Task: estimate the HSE06 result for the vacancy–gallium complex (V_Sb–Ga_Sb) in cubic gallium antimonide (in its lowest form at each charge) (remark: not checked against measurements).
Answer: relaxation volume (charge -1, Fermi level at the valence band top) -21.5 Å³, relaxation volume (charge -1, Fermi level at the conduction band bottom) -46.1 Å³, slope of the formation energy with tensile biaxial strain in the (001) plane (charge -1, Fermi level at the valence band top, minimum over orientations) 44 meV/%, slope of the formation energy with tensile biaxial strain in the (001) plane (charge -1, Fermi level at the valence band top, maximum over orientations) 138 meV/%, slope of the formation energy with tensile strain under uniaxial stress along [110] (charge -1, Fermi level at the valence band top, minimum over orientations) 5 meV/% and slope of the formation energy with tensile strain under uniaxial stress along [110] (charge -1, Fermi level at the valence band top, maximum over orientations) 129 meV/%

Q: What does optB88-vdW//rev-vdW-DF2 give for the reaction 3/2 [Cu(Me-amd)]2(g) + 3 [Al(CH3)2Cl]2(g) → Cu3Al(s) + 3 Al(Me-amd)Cl2(g) + 2 Al(CH3)3(g) + 6 CH3(g) (Me-amd: N,N'-dimethylacetamidinate) (remark: this method missed its lab check, putting depositions too far uphill)?
A: The electronic reaction energy is 8.24 eV, the reaction free energy with each gas at 1 bar (200 °C) is 2.51 eV, the reaction free energy with each gas at 1 bar (300 °C) is 1.46 eV and the reaction free energy with each gas at 1 bar (400 °C) is 0.42 eV.